r2SCAN meta-GGA run on amorphous Ga-Zn oxide (Ga:Zn = 1:1), O atom (of a hydroxyl; neighbours Ga at 1.86 Å (which has 4 O), Zn at 2.02 Å (4 O); H at 0.986 Å; 0.99 Å from the defect) at interstitial H (charge +1; as a hydroxyl; nearest metals Ga at 2.3 Å, Ga at 2.3 Å, Zn at 2.4 Å, Ga at 2.7 Å and Zn at 3.0 Å) (remark: not checked against measurements; a learned potential made the glass; includes a lasting rearrangement of the glass; without the cell's charged background, about 0.2 eV higher per unit of positive charge; with the core hole its sign may differ) finished: initial-state O 1s binding-energy shift (relative to its element's mean in the defect-free film) = 0.44 eV, initial-state O 1s binding-energy shift (relative to the same atom without the defect) = 0.40 eV
r2SCAN+rVV10//rev-vdW-DF2 run on reaction Rh(MeCp)(chd)* → Rh(cyclo[C(CH2)CHCHCHCH])(chd)* + H* on Rh(211) precovered with 11.2 H per nm², 1.78 nm² cell, chd: 1,3-cyclohexadiene (remark: the same calculation in rev-vdW-DF2 missed its lab check on clean surfaces' barriers; the saddle has no imaginary mode on a rigid slab; the slab's lower magnetic state isn't used) finished: energy of the transition state relative to the gas-phase reactant = -2.35 eV, energy of the transition state less that on the clean surface, both relative to the gas = 0.92 eV
HSE06 hybrid DFT run on argutite (germanium(IV) oxide), Ga substitutional on Ge next to a N substitutional on O, charge-state-specific ground-state geometry (remark: depends on the cell's size; not checked against measurements) finished: relaxation volume (charge +4, Fermi level at the valence band top) = 18.4 Å³, relaxation volume (charge +4, Fermi level at the conduction band bottom) = 52.2 Å³, slope of the formation energy with tensile biaxial strain in the (001) plane (charge +4, Fermi level at the valence band top) = -425 meV/%, slope of the formation energy with tensile strain under uniaxial stress along [100] (charge +4, Fermi level at the valence band top, minimum over orientations) = -180 meV/%, slope of the formation energy with tensile strain under uniaxial stress along [100] (charge +4, Fermi level at the valence band top, maximum over orientations) = -53 meV/%
HSE06 on r2SCAN geometries run on amorphous In-Ga oxide (In:Ga = 2:1), hydroxyl's O at interstitial H (charge +1) (remark: such values missed their lab check; a learned potential made the glass; some sites include a lasting rearrangement of the glass) finished: size of the quadrupole coupling C_Q of ¹⁷O (mean over the 11 sites where it's bonded to 3 In) = 4.43 MHz, size of the quadrupole coupling C_Q of ¹⁷O (mean over the 3 sites where it's bonded to 1 In and 1 Ga) = 6.24 MHz, size of the quadrupole coupling C_Q of ¹⁷O (mean over the 7 sites where it's bonded to 1 In and 2 Ga) = 4.53 MHz
r2SCAN+rVV10 run on single Ga atom on unsupported 1H-phase MoSe2 monolayer with a pore left by removing one Mo and its full shell of six Se (remark: not checked against measurements; the empty opening is metastable; the atom falls into the opening, which then holds it; a hop in from further out wasn't calculated; leaving the opening costs more) finished: barrier to pass through the sheet from where it lands = 0.00 eV
harmonic transition-state theory on optB88-vdW//rev-vdW-DF2 run on SiHF(ads) → SiF(ads) + H(ads) on the Pt(111) surface (remark: the same calculation in rev-vdW-DF2 missed its lab check on barriers; the saddle is mainly another motion than the bond's breaking) finished: log10 of the forward rate constant in s⁻¹ (200 °C) = 11.6, log10 of the forward rate constant in s⁻¹ (300 °C) = 11.8, log10 of the forward rate constant in s⁻¹ (400 °C) = 11.9, log10 of the backward rate constant in s⁻¹ (300 °C, per site at unit coverages) = 5.1
HSE06 hybrid DFT run on diamond cubic Si [Fd-3m], Se on Si's site next to interstitial F, charge 0, spin 1/2, about Cs symmetry, nucleus: Si with 1 F at 1.62 Å and 3 Si at 2.32 to 2.33 Å, 4.44 Å from the atom with the most spin (remark: probably depends on the cell's size; sensitive to the k-mesh; the isotropic part lacks core polarization) finished: isotropic ²⁹Si hyperfine coupling a = -16.2 MHz, axial ²⁹Si hyperfine coupling b (A∥ = a + 2b) = -1.30 MHz
HSE06 hybrid DFT run on Al7BN8 [Cm, monoclinic], Co substitutional on Al, chemically ordered alloy, 4b site, 4 N neighbors, mean bond length 1.90 Å (remark: less sure for a partly filled d or f shell; the host's gap may be too narrow; this method missed its lab check) finished: transition level above valence band (-1/-2) = 4.71 eV, transition level below conduction band (-1/-2) = 0.34 eV
DFT (PBEsol) run on copper dialuminide [I4/mcm, tetragonal], randomly distributed substitutional Ag on Al sites, 18% of Al sites, equivalent to 11.9 per 100 total lattice sites finished: density = 5.55 g/cm³, volume change from the perfect crystal with as many sites (uncertain by 0.5 points or more) = 0.8 %
HSE06 at r2SCAN's lattice run on 4H-carborundum, B substitutional on Si next to a Sc substitutional on Si, 4H polytype, charge state -1, point group Cs finished: mean distance from B to 3 C neighbours (for the defect's B) = 1.721 Å
HSE06 hybrid DFT run on hydrogen interstitial close to the amorphous HfO2/amorphous Al2O3 interface, 2.7 Å from interface 1 in a-HfO2, bonded to 1 O for q = +1 and to 2 Hf for q = -1 (remark: one site in one model; shallow levels aren't counted; includes a wider rearrangement of the stack; its depth differs with its charge) finished: stable charge with the Fermi level at the VBM of amorphous HfO2 = 1 e, stable charge with the Fermi level at the CBM of amorphous HfO2 = -1 e
rev-vdW-DF2 run on amorphous Si3N4 surface terminated with 4.3 NH2 and 4.3 NH groups per nm², band of the Si-N stretch of NH bonded to Hf and Si (mixed with the bend of NH bonded to Hf and Si; one mode per cell) at the reacting site after the step N-H* + HfCl4 → N-HfCl3* + HCl, simulation cell of 1.2 nm² (remark: not checked against measurements; one small patch, and a learned potential made the glass; the product may have lower forms) finished: infrared intensity (per cell, field normal to the surface) = 40 km/mol